First-principles data

| formula | space group | functional | formation energy [eV per atom] |
|---|---|---|---|
| orthorhombic Bi2 O6 Se1 | Ccce | r2SCAN+D4 | -1.15 |